DFT results

crystal  symmetry  case  theory  remark  result
magnesium oxide  -  p-type carriers  r2SCAN + SOC  -  (S²σ/τ)_max at T = 300 K 21 ×10¹⁰ W/(m K² s); (S²σ/τ)_max at T = 600 K 52 ×10¹⁰ W/(m K² s); (S²σ/τ)_max at T = 900 K 80 ×10¹⁰ W/(m K² s)
La2SiO4CN2  P21/c  conduction-band electrons  r2SCAN + SOC  The electrons are so heavy that they may hop rather than move in bands, which the calculation assumes  (S²σ/τ)_max at T = 300 K 2.3 ×10¹⁰ W/(m K² s); (S²σ/τ)_max at T = 600 K 1.9 ×10¹⁰ W/(m K² s); (S²σ/τ)_max at T = 900 K 1.5 ×10¹⁰ W/(m K² s)
nickel indium sulfide  Imma  -  DFT-r2SCAN  -  RMS atomic displacement (S, a axis, 298 K) 0.090 Å; rms vibrational amplitude of S in the b direction at 298 K 0.093 Å; u_rms of S along c at 298 K 0.090 Å
PrKF4  Pnma  at 300 K  DFT-r2SCAN  -  median phonon mean free path for heat conduction 13 nm; κ-weighted median phonon speed 2.4 km/s; median τph (heat carriers) 5.2 ps